Calculated properties

compound & symmetry & theory & remark & result & experiment \\
\hline
AgCuPO4 & P21/c & r2SCAN & without LO-TO splitting & ω_max(Γ) 1084 cm⁻¹ & - \\
SrPd5Ge2 & Immm & r2SCAN & - & square root of the mean-square Fermi velocity 0.54 ×10⁶ m/s; Allen–Dynes logarithmically averaged phonon energy 11 meV; Allen–Dynes root-mean-square phonon frequency ω2 14 meV; Eliashberg function moment 2∫ω α²F(ω) dω 74 meV²; phonon energy ħω where cumulative λ(ω) reaches λ/2 9.9 meV; phonon cutoff energy 31 meV & - \\
24R-SiC & R3m & r2SCAN & - & formation enthalpy -0.30 eV atom⁻¹ & SiC (3C, F-43m): formation enthalpy -62.7 kJ/mol (298 K) \\
YInSe3 & R3m & r2SCAN and r2SCAN+rVV10 & - & optical dielectric constant 6.67; ionic dielectric constant 4.66; refr. index 2.58; birefringence 0.027; normal-incidence reflectivity from ε∞ 0.195; electronic polarisability 22.5 Å³ per formula unit & - \\